Computed values

Formula & Symmetry & Case & Method & Result \\
\hline
tetragonal Sr-Ta-Ir-Al compound SrTaIr$_{2}$Al & No. 119 & 193Ir Mössbauer spectroscopy & r2SCAN & iridium quadrupole splitting Δ -3.64 mm/s; main component V$_{zz}$ of the EFG tensor at Ir -21.9 ×10²¹ V/m²; EFG asymmetry parameter η at the Ir site 0.70 \\
triclinic Fe$_{3}$F$_{8}$·2H$_{2}$O & No. 2 & - & r²SCAN+U shifted to the HSE06 gap & maximum theoretical PV efficiency for a 0.5-micrometer-thick absorber (direct absorption only) 8.4 % \\
monoclinic Sc$_{3}$IrC$_{4}$ (scandium iridium carbide) & No. 12 & - & r2SCAN & main component V$_{zz}$ of the EFG tensor at Ir 17.2 ×10²¹ V/m²; EFG asymmetry parameter η at the Ir site 0.31; Ir quadrupolar coupling magnitude 340 MHz; frequency of the uppermost Ir NQR line 173 MHz \\
orthorhombic CuMgVO$_{4}$ (copper magnesium vanadium oxide) & No. 63 & copper antisite on the magnesium site (Cu$_{\mathrm{Mg}}$), growth conditions most conducive to defect formation & r²SCAN with HSE06 band edges & midgap formation energy 0.12 eV \\